Calculations on an adsorbed bismuth cluster of 6 atoms on clean monoclinic HfO2(-111) (lowest-energy 3D or upright configuration) with r2SCAN+rVV10 yield a r_min(Bi-Bi) within the cluster of 2.94 Å, a minimum distance to surface O atoms of 2.22 Å, a Bader charge transfer from the cluster to the support (positive when the cluster loses electrons) of 0.25 e, a net spin magnetisation of the cluster by Hirshfeld partitioning of 0.0 μ_B and a metal–support adhesion energy of the whole cluster, with the free cluster held in its adsorbed shape (positive if bound) of 2.45 eV. With r2SCAN+rVV10, we obtain for the Bi_2 cluster on Ru(0001) with a 1/4 ML (2×2) O overlayer in hcp hollow sites (lowest-energy 3D or upright configuration) (remark: the slab's magnetism may be an artefact) a r_min(Bi-Bi) within the cluster of 2.83 Å, a minimum distance to surface Ru atoms of 2.71 Å, a Bader charge transfer from the cluster to the support (positive when the cluster loses electrons) of 0.30 e, a net spin magnetisation of the cluster by Hirshfeld partitioning of 1.4 μ_B and a metal–support adhesion energy of the whole cluster, with the free cluster held in its adsorbed shape (positive if bound) of 2.01 eV. With r2SCAN+rVV10, we obtain for Bi_4/H:Si(100)-(2×1), each dimer atom singly H-capped (lowest-energy 3D or upright configuration) a r_min(Bi-Bi) within the cluster of 2.98 Å, a minimum distance to surface H atoms of 3.07 Å, a Bader charge transfer from the cluster to the support (positive when the cluster loses electrons) of 0.11 e, a net spin magnetisation of the cluster by Hirshfeld partitioning of 0.0 μ_B and a metal–support adhesion energy of the whole cluster, with the free cluster held in its adsorbed shape (positive if bound) of 0.47 eV. Calculations on Bi6/Ta(110) (most stable flat-lying geometry) with r2SCAN+rVV10 yield a r_min(Bi-Bi) within the cluster of 3.19 Å, a minimum distance to surface Ta atoms of 2.82 Å, a Bader charge transfer from the cluster to the support (positive when the cluster loses electrons) of -2.19 e, a net spin magnetisation of the cluster by Hirshfeld partitioning of 0.0 μ_B and a metal–support adhesion energy of the whole cluster, with the free cluster held in its adsorbed shape (positive if bound) of 18.90 eV. With r2SCAN+rVV10, we obtain for a 5-atom Bi cluster on bare α-Al2O3(0001) (lowest flat-lying form) (remark: the flat form isn't level) a r_min(Bi-Bi) within the cluster of 2.93 Å, a minimum distance to surface O atoms of 2.31 Å, a Bader charge transfer from the cluster to the support (positive when the cluster loses electrons) of 0.10 e, a net spin magnetisation of the cluster by Hirshfeld partitioning of 0.9 μ_B and a metal–support adhesion energy of the whole cluster, with the free cluster held in its adsorbed shape (positive if bound) of 3.12 eV. With r2SCAN+rVV10, we obtain for a 3-atom Bi cluster on graphene (lowest flat-lying form) a r_min(Bi-Bi) within the cluster of 2.86 Å, a minimum distance to surface C atoms of 3.61 Å, a Bader charge transfer from the cluster to the support (positive when the cluster loses electrons) of 0.06 e, a net spin magnetisation of the cluster by Hirshfeld partitioning of 1.0 μ_B and a metal–support adhesion energy of the whole cluster, with the free cluster held in its adsorbed shape (positive if bound) of 0.51 eV. With r2SCAN+rVV10, we obtain for Bi4/Cu(100) (most stable flat-lying geometry) a r_min(Bi-Bi) within the cluster of 3.16 Å, a minimum distance to surface Cu atoms of 2.61 Å, a Bader charge transfer from the cluster to the support (positive when the cluster loses electrons) of 0.36 e, a net spin magnetisation of the cluster by Hirshfeld partitioning of 0.0 μ_B and a metal–support adhesion energy of the whole cluster, with the free cluster held in its adsorbed shape (positive if bound) of 8.31 eV. With PBEsol, we obtain for Bi_4 on bare β-Mo2N-type tetragonal W2N(001) (lowest-energy 3D or upright configuration) (remark: the surface is metastable, as it has a lower form) a r_min(Bi-Bi) within the cluster of 2.75 Å, a minimum distance to surface W atoms of 2.91 Å, a Bader charge transfer from the cluster to the support (positive when the cluster loses electrons) of -0.45 e, a net spin magnetisation of the cluster by Hirshfeld partitioning of 0.0 μ_B and a metal–support adhesion energy of the whole cluster, with the free cluster held in its adsorbed shape (positive if bound) of 7.48 eV.